HCOOH* + Cl* → HCOO* + HCl* step on the (100) surface of Rh | harmonic transition-state theory on rev-vdW-DF2 (remark: this method missed its lab check on barriers; freeing the products takes more than this barrier; probably too high; no saddle, and the path may rise further; a reactant or product has no intact minimum) | log10 of the forward rate constant in s⁻¹ (200 °C, per site at unit coverages): 3.4 | log10 of the forward rate constant in s⁻¹ (300 °C, per site at unit coverages): 5.3 | log10 of the forward rate constant in s⁻¹ (400 °C, per site at unit coverages): 6.6
elementary step HCOOH* → HCOO* + H* on the Ru(0001) surface precovered by 1.9 chd nm⁻², 1.59 nm² cell, chd: 1,3-cyclohexadiene | harmonic transition-state theory on RPBE//rev-vdW-DF2 | log10 of the forward rate constant in s⁻¹ (200 °C): 11.9 | log10 of the forward rate constant in s⁻¹ (300 °C): 12.1 | log10 of the forward rate constant in s⁻¹ (400 °C): 12.3 | log10 of the backward rate constant in s⁻¹ (300 °C, per site at unit coverages): 2.9
the reaction NH3* + O* → NH2* + OH* on Mo/Si-terminated tetragonal MoSi2(110) | harmonic transition-state theory on RPBE//rev-vdW-DF2 | log10 of the forward rate constant in s⁻¹ (200 °C, per site at unit coverages): 1.6 | log10 of the forward rate constant in s⁻¹ (300 °C, per site at unit coverages): 3.3 | log10 of the forward rate constant in s⁻¹ (400 °C, per site at unit coverages): 4.5 | log10 of the backward rate constant in s⁻¹ (300 °C, per site at unit coverages): 9.3
the reaction Ti(CH3)Cl2* → TiCl2* + CH3* on N/Ti-terminated TiN(100) | harmonic transition-state theory on rev-vdW-DF2 (remark: this method missed its lab check on barriers) | log10 of the forward rate constant in s⁻¹ (200 °C): -0.5 | log10 of the forward rate constant in s⁻¹ (300 °C): 1.8 | log10 of the forward rate constant in s⁻¹ (400 °C): 3.4 | log10 of the backward rate constant in s⁻¹ (300 °C, per site at unit coverages): 7.1